| formula | system | method | remark | result |
|---|---|---|---|---|
| interface of PbHfO<sub>3</sub> with Sr<sub>0.5</sub>Ba<sub>0.5</sub>HfO<sub>3</sub>, coherently strained to (001)-oriented PbHfO<sub>3</sub> | - | a dielectric-dependent hybrid + SOC | - | valence band discontinuity ΔE<sub>v</sub> (positive if higher in PbHfO<sub>3</sub>) 1.127 eV; calculated band gap of PbHfO<sub>3</sub> 3.484 eV; calculated band gap of Sr0.5Ba0.5HfO3 5.985 eV |
| crystalline Nb3MoN4 on amorphous ZrO2 with 4.5 O/nm² between them | - | r²SCAN | a learned potential made the glass | work function of the separated electrode 6.107 eV |
| Ta<sub>3</sub>Tc electrode on amorphous Al<sub>2</sub>O<sub>3</sub> | - | r²SCAN | a learned potential made the glass; this method failed a lab check: effective work function on HfO₂ | eWF 3.806 eV |
| monolayer α-In2Se3 (octahedral In down) on Ti2CCl2 | - | r2SCAN+rVV10 with HSE06 band edges | this method failed a lab check: a barrier's change between two contacts, against spectra | electron barrier height -0.113 eV; hole barrier height 1.651 eV |
| NiGe(212)/Ge(001) interface with interstitial O | 2D concentration of 1.55×10¹⁴ atoms per cm² | HSE | another sort of site lies lower; a coarse k-mesh; an idealized interface; the same calculation in r2SCAN failed its lab check | change in n-type Schottky barrier height (doped − undoped) -0.02 eV |
| Cd<sub>3</sub>Pd electrode on amorphous ZrO<sub>2</sub> | - | r²SCAN | a learned potential made the glass; this method failed a lab check: effective work function on HfO₂ | eWF 3.973 eV |
| Pnma YCuS<sub>2</sub>(100)/Fm-3m CrN(100) | - | r2SCAN+rVV10 with HSE06 band edges | - | valence band discontinuity ΔE<sub>v</sub> (positive if higher in YCuS<sub>2</sub>) -0.30 eV; conduction band discontinuity ΔE<sub>c</sub> (positive if higher in YCuS<sub>2</sub>) 0.73 eV |
| Fm-3m Cu(111)/P4<sub>2</sub>/mnm MgF<sub>2</sub>(110) interface | - | r2SCAN+rVV10 | this method failed a lab check: work of separation | interfacial work of separation 0.56 J/m2 |
| Fm-3m Co(111)/P-3m1 CaI<sub>2</sub>(0001) interface | - | r2SCAN+rVV10 | - | minimum distance across the interface d<sub>min</sub> 2.99 angstrom; interface dipole potential step ΔV 1.57 eV |
| amorphous Si0.7Ti0.3O2 on monolayer MoS2 | - | r2SCAN with hybrid band edges | a learned potential made the glass; this method failed its lab check | conduction band offset (Si<sub>0.7</sub>Ti<sub>0.3</sub>O<sub>2</sub> relative to MoS<sub>2</sub>) 1.43 eV; valence band offset (hole barrier) 3.693 eV |
| Fm-3m SrCl2(111) on P63/mmc MoSe2(0001) | - | r2SCAN+rVV10 with HSE06 band edges | - | valence band discontinuity ΔE<sub>v</sub> (positive if higher in SrCl<sub>2</sub>) -2.57 eV; conduction band discontinuity ΔE<sub>c</sub> (positive if higher in SrCl<sub>2</sub>) 2.68 eV |
| NbGe<sub>2</sub> on top of Si(001) | - | r2SCAN with HSE06 band edges | - | electron barrier height 0.43 eV; hole barrier height 0.69 eV |